Simulation summary

Task: estimate the DFT-r2SCAN result for Cu substituting for Mg in intermetallic MgHfZn2 (Fm-3m) (1 in 8).
Answer: unit-cell edge length a 6.459 Å, ⟨d⟩ from the doped site to its 8 NNs 2.706 Å and relative change in volume per atom -1.665 %

Q: What does DFT-r2SCAN give for Ge substituting for Cu (site 2 of 2) in BaCu3O4 (Cmmm) (1 in 12)?
A: The unit-cell edge length a is 5.535 Å, the b-axis length is 11.13 Å, the unit cell dimension c is 3.910 Å, the ⟨d⟩ from the doped site to its 4 NNs is 1.813 Å and the relative change in volume per atom is 0.794 %.

Task: estimate the DFT-r2SCAN result for As substituting for Ge in calcium magnesium germanide CaMgGe (P4/nmm) (1 in 8).
Answer: unit-cell edge length a 4.392 Å, unit cell dimension c 7.315 Å, ⟨d⟩ from the doped site to its 9 NNs 3.042 Å and relative change in volume per atom -0.304 %

Q: What does DFT-HSE06 give for Se substituting for Te (site 1 of 2) in ordered Mg0.5Cd0.5Te (Pmc21) (12.5% Se)?
A: The unit-cell edge length a is 4.570 Å, the b-axis length is 7.895 Å, the unit cell dimension c is 7.456 Å, the ⟨d⟩ from the doped site to its 4 NNs is 2.668 Å and the relative change in volume per atom is -2.715 %.

Q: What does DFT-r2SCAN give for Hg3ZnTe4 (I-42m)?
A: The unit-cell edge length a is 6.455 Å, the unit cell dimension c is 12.90 Å, the density is 7.277 g/cm^3, the average nearest-neighbor distance ⟨dNN⟩ is 2.727 Å and the shortest nearest-neighbor distance is 2.658 Å.

Task: estimate the DFT-r2SCAN result for Fe substituting for vanadium in intermetallic VW3Cr4 (P4/mmm) (1 in 4) (remark: doubtful: the cells may be in different spin or electronic states, so their differences needn't come from the stated change).
Answer: unit-cell edge length a 2.997 Å, unit cell dimension c 11.95 Å, ⟨d⟩ from the doped site to its 8 NNs 2.557 Å and relative change in volume per atom 0.795 %

Q: What does DFT-r2SCAN give for Y substituting for Au in A15 AuTa3 (Pm-3n) (1 in 8)?
A: The unit-cell edge length a is 5.237 Å, the ⟨d⟩ from the doped site to its 12 NNs is 2.984 Å and the relative change in volume per atom is 1.524 %.

Task: estimate the DFT-r2SCAN result for P substituting for Se (site 7 of 8) in magnesium cadmium zinc selenide Mg3Cd2Zn3Se8 (Pm) (1 in 16).
Answer: unit-cell edge length a 7.177 Å, b-axis length 4.128 Å, unit cell dimension c 13.92 Å, ⟨d⟩ from the doped site to its 4 NNs 2.523 Å and relative change in volume per atom -0.505 %

Q: What does DFT-PBEsol give for N substituting for O (next to 4 Sr) in Sr2Ru2O7 (I41/amd) (1 in 28)?
A: The unit-cell edge length a is 7.326 Å, the unit cell dimension c is 10.36 Å, the ⟨d⟩ from the doped site to its 4 NNs is 2.300 Å and the relative change in volume per atom is 0.256 %.

Q: What does DFT-r2SCAN give for intermetallic Fe3Ni (P2/m)?
A: The unit-cell edge length a is 2.464 Å, the b-axis length is 4.022 Å, the unit cell dimension c is 4.719 Å and the β (conventional cell) is 100.2 degrees.

Q: What does DFT-PBEsol give for intermetallic Mn3Al5 (P4/mmm)?
A: The unit-cell edge length a is 2.992 Å, the unit cell dimension c is 11.47 Å, the density is 4.848 g/cm^3, the average nearest-neighbor distance ⟨dNN⟩ is 2.496 Å and the mean interatomic distance between manganese and its 8 nearest neighbouring atoms is 2.509 Å.

Q: What does DFT-r2SCAN give for Pb substituting for Bi in Pd9CuBi2 (P4/mmm) (1 in 4)?
A: The unit-cell edge length a is 4.043 Å, the unit cell dimension c is 11.85 Å, the ⟨d⟩ from the doped site to its 12 NNs is 2.872 Å and the relative change in volume per atom is -0.339 %.

Task: estimate the DFT-PBEsol result for Sb substituting for Ge (site 4 of 5) in ordered Ge2.5Si1.5C3 (Cm) (1 in 15).
Answer: unit-cell edge length a 5.567 Å, b-axis length 3.214 Å, unit cell dimension c 20.06 Å, ⟨d⟩ from the doped site to its 3 NNs 2.142 Å and relative change in volume per atom 1.392 %

Task: estimate the DFT-r2SCAN result for Al substituting for Cd (site 3 of 4) in Cd4SeTe4Zn (Cm) (25% Al).
Answer: unit-cell edge length a 14.73 Å, b-axis length 4.609 Å, unit cell dimension c 10.93 Å, ⟨d⟩ from the doped site to its 4 NNs 2.686 Å and relative change in volume per atom -0.411 %

Task: estimate the DFT-r2SCAN result for ordered CdSe0.8Te0.2 (I-4).
Answer: unit-cell edge length a 9.827 Å and unit cell dimension c 6.218 Å

Q: What does DFT-r2SCAN give for Pb substituting for Ta in tantalum silicide Ta2Si (I4/mcm) (1 in 16)?
A: The unit-cell edge length a is 6.217 Å, the unit cell dimension c is 5.051 Å, the ⟨d⟩ from the doped site to its 15 NNs is 3.073 Å and the relative change in volume per atom is 1.614 %.

Task: estimate the DFT-r2SCAN result for intermetallic V3RuRh4 (Amm2) (remark: doubtful: the cells may be in different spin or electronic states, so their differences needn't come from the stated change).
Answer: unit-cell edge length a 4.285 Å, b-axis length 5.375 Å and unit cell dimension c 9.326 Å

Q: What does r²SCAN+D3(BJ) give for Ta2W2S7Te (P1)?
A: The unit-cell edge length a is 3.234 Å, the b-axis length is 5.716 Å and the unit cell dimension c is 13.12 Å.

In the lab, InSbSe3 (α, orthorhombic) shows a density of 6.07 g/cm³.
Task: estimate the HSE06+D3 result for InSbSe3 (P3m1).
Answer: unit-cell edge length a 3.988 Å, unit cell dimension c 9.661 Å, density 5.907 g/cm^3, average nearest-neighbor distance ⟨dNN⟩ 2.746 Å and mean layer spacing 9.661 Å

Q: What does DFT-r2SCAN give for intermetallic NiCu8 (I4/mmm)?
A: The unit-cell edge length a is 7.548 Å, the unit cell dimension c is 3.568 Å, the density is 9.265 g/cm^3, the average nearest-neighbor distance ⟨dNN⟩ is 2.503 Å and the shortest nearest-neighbor distance is 2.500 Å.

Task: estimate the r²SCAN+D3(BJ) result for Bi substituting for S in ZrSSe (P63mc) (1 in 8).
Answer: unit-cell edge length a 3.731 Å, unit cell dimension c 12.46 Å, ⟨d⟩ from the doped site to its 3 NNs 3.030 Å and relative change in volume per atom 2.344 %

Q: What does DFT-r2SCAN give for F substituting for N in molybdenum nitride MoN (Pm-3m) (1 in 12)?
A: The unit-cell edge length a is 4.113 Å, the ⟨d⟩ from the doped site to its 4 NNs is 2.244 Å and the relative change in volume per atom is 1.386 %.

Task: estimate the DFT-PBEsol result for LaSb2 (P4/nmm).
Answer: unit-cell edge length a 4.520 Å, unit cell dimension c 8.586 Å, density 7.240 g/cm^3, average nearest-neighbor distance ⟨dNN⟩ 3.202 Å and shortest nearest-neighbor distance 3.196 Å

Task: estimate the DFT-r2SCAN result for Zn substituting for Ga (site 1 of 3) in Ga3AlP2Sb2 (R3m) (1 in 12).
Answer: unit-cell edge length a 4.077 Å, unit cell dimension c 40.68 Å, ⟨d⟩ from the doped site to its 4 NNs 2.487 Å and relative change in volume per atom -0.686 %